First-principles data

rhombohedral LiCa3AsO6 (R-3c), element: Ca by r²SCAN, harmonic -> RMS displacement of Ca along one axis at 298 K (r2SCAN) 0.074 Å